r²SCAN with independent particles and G0W0's gap, at long wavelengths run on beta-tricalcium dinitride, gap: G0W0, wavelength: 589, thickness: 500 finished: static refractive index in the independent-particle approximation = 2.37, independent-particle birefringence Δn in the long-wavelength limit = 0.203
r²SCAN+rVV10 with independent particles and HSE06's gap, at long wavelengths run on CdAs (P42/mnm), gap: HSE06, wavelength: 589, thickness: 500 finished: static refractive index in the independent-particle approximation = 3.78, independent-particle birefringence Δn in the long-wavelength limit = 0.260
r²SCAN with independent particles and HSE06's gap, at long wavelengths run on NaCuSe (P63/mmc), gap: HSE06, wavelength: 808, thickness: 500 finished: static refractive index in the independent-particle approximation = 2.59, independent-particle birefringence Δn in the long-wavelength limit = 0.615
r²SCAN with independent particles and HSE06's gap, at long wavelengths run on magnesium tetraphosphide (P21/c), gap: HSE06, wavelength: 589, thickness: 500 finished: static refractive index in the independent-particle approximation = 2.98, independent-particle birefringence Δn in the long-wavelength limit = 0.219
r²SCAN+rVV10 with independent particles and HSE06's gap, at long wavelengths run on Rb2Se (P-62m), gap: HSE06, wavelength: 589, thickness: 500 finished: static refractive index in the independent-particle approximation = 1.91, independent-particle birefringence Δn in the long-wavelength limit = 0.021
PBE with independent particles and HSE06's gap, at long wavelengths run on Ba3Tm4O9 (R3), gap: HSE06, wavelength: 589, thickness: 500 finished: static refractive index in the independent-particle approximation = 1.97, independent-particle birefringence Δn in the long-wavelength limit = 0.025
r²SCAN+rVV10 with independent particles and HSE06's gap, at long wavelengths run on CsNbI6 (C2/c), gap: HSE06, wavelength: 589, thickness: 500 finished: static refractive index in the independent-particle approximation = 2.86, independent-particle birefringence Δn in the long-wavelength limit = 0.242
r²SCAN+rVV10 with independent particles and HSE06's gap, at long wavelengths run on AlSiTe3 (R-3), gap: HSE06, wavelength: 589, thickness: 500 finished: static refractive index in the independent-particle approximation = 3.15, independent-particle birefringence Δn in the long-wavelength limit = 0.535
r²SCAN+rVV10 with independent particles and G0W0's gap, at long wavelengths run on Rb2Ac2SeS3 (Pm), gap: G0W0, wavelength: 589, thickness: 500 finished: static refractive index in the independent-particle approximation = 2.01, independent-particle birefringence Δn in the long-wavelength limit = 0.077
r²SCAN+rVV10 with independent particles and HSE06's gap, at long wavelengths run on Zr2Br3Cl (Pm), gap: HSE06, wavelength: 589, thickness: 500 finished: static refractive index in the independent-particle approximation = 3.09, independent-particle birefringence Δn in the long-wavelength limit = 1.473
r²SCAN+rVV10 with independent particles and HSE06's gap, at long wavelengths run on CsLu6SbS11 (Pm), gap: HSE06, wavelength: 589, thickness: 500 finished: static refractive index in the independent-particle approximation = 2.49, independent-particle birefringence Δn in the long-wavelength limit = 0.097
r²SCAN+rVV10 with independent particles and HSE06's gap, at long wavelengths run on europous sulfate (I41/a), gap: HSE06, wavelength: 589, thickness: 500 finished: static refractive index in the independent-particle approximation = 1.75, independent-particle birefringence Δn in the long-wavelength limit = 0.009 [expt.: EuSO4 (BaSO4 type, Pnma): refractive index 1.67 (single crystal, at 589 nm, greatest principal value)]
r²SCAN with independent particles and HSE06's gap, at long wavelengths run on LiBaAsP6 (P21/m), gap: HSE06, wavelength: 589, thickness: 500 finished: static refractive index in the independent-particle approximation = 2.76, independent-particle birefringence Δn in the long-wavelength limit = 0.107
r²SCAN+rVV10 with independent particles and HSE06's gap, at long wavelengths run on CsTl4BrF4 (Cmmm), gap: HSE06, wavelength: 589, thickness: 500 finished: static refractive index in the independent-particle approximation = 1.98, independent-particle birefringence Δn in the long-wavelength limit = 0.041
r²SCAN+rVV10 with independent particles and HSE06's gap, at long wavelengths run on Tl2AgVS4 (Fddd), gap: HSE06, wavelength: 589, thickness: 500 finished: static refractive index in the independent-particle approximation = 2.73, independent-particle birefringence Δn in the long-wavelength limit = 0.105
PBE with independent particles and HSE06's gap, at long wavelengths run on PrLuO3 (Cmcm), gap: HSE06, wavelength: 589, thickness: 500 finished: static refractive index in the independent-particle approximation = 2.11, independent-particle birefringence Δn in the long-wavelength limit = 0.092
r²SCAN with independent particles and HSE06's gap, at long wavelengths run on BeGaAsTe (P1), gap: HSE06, wavelength: 589, thickness: 500 finished: static refractive index in the independent-particle approximation = 2.95, independent-particle birefringence Δn in the long-wavelength limit = 0.038
r²SCAN+rVV10 with independent particles and HSE06's gap, at long wavelengths run on lithium aluminum disulfide (Pmc21), gap: HSE06, wavelength: 589, thickness: 500 finished: static refractive index in the independent-particle approximation = 2.04, independent-particle birefringence Δn in the long-wavelength limit = 0.022
r²SCAN with independent particles and HSE06's gap, at long wavelengths run on LuBiO3 (Pnma), gap: HSE06, wavelength: 589, thickness: 500 finished: static refractive index in the independent-particle approximation = 2.28, independent-particle birefringence Δn in the long-wavelength limit = 0.064
r²SCAN with independent particles and HSE06's gap, at long wavelengths run on NaBaH3 (I4/mcm), gap: HSE06, wavelength: 589, thickness: 500 finished: static refractive index in the independent-particle approximation = 1.93, independent-particle birefringence Δn in the long-wavelength limit = 0.040
r²SCAN with independent particles and HSE06's gap, at long wavelengths run on ZnSO4 (I-4), gap: HSE06, wavelength: 589, thickness: 500 finished: static refractive index in the independent-particle approximation = 1.53, independent-particle birefringence Δn in the long-wavelength limit = 0.009 [expt.: ZnSO4 (zincosite): refractive index 1.669 (at 589 nm)]
r²SCAN+rVV10 with independent particles and HSE06's gap, at long wavelengths run on SrPb2(PF6)F5 (P1), gap: HSE06, wavelength: 589, thickness: 500 finished: static refractive index in the independent-particle approximation = 1.61, independent-particle birefringence Δn in the long-wavelength limit = 0.016
r²SCAN with independent particles and G0W0's gap, at long wavelengths run on Ca3P3N7 (P2/c), gap: G0W0, wavelength: 589, thickness: 500 finished: static refractive index in the independent-particle approximation = 1.99, independent-particle birefringence Δn in the long-wavelength limit = 0.047
r²SCAN+rVV10 with independent particles and HSE06's gap, at long wavelengths run on LiSnTeI (P4/mmm), gap: HSE06, wavelength: 589, thickness: 500 finished: static refractive index in the independent-particle approximation = 4.96, independent-particle birefringence Δn in the long-wavelength limit = 1.772